Computed values

Calculations on the ligand transfer F* + SiBr4 → Br* + SiFBr3, which hands Br to a top La atom (originally bonded to 9 F) on LaF3(0001) (1.33 nm² cell) with rev-vdW-DF2//r2SCAN+rVV10 (remark: not checked against measurements) yield an adsorption energy E_ads prior to reaction, with negative values for exothermic adsorption of -0.52 eV, a reaction energy from the separated reactants to the separated products of -0.63 eV, a reaction energy to the adsorbed products, referenced to the separated reactants, excluding desorption of -1.13 eV and a desorption energy of the volatile product of 0.51 eV. With PBEsol + transition-state theory with r2SCAN vibrations, we obtain for Al vacancy in Al3Zr in I4/mmm (D023 structure) (remark: the same calculation in r2SCAN missed its lab check on diffusion in compounds) a log₁₀ of the defect's own diffusivity parallel to c (cm²/s, not multiplied by defect concentration) at 300 °C of -11.2.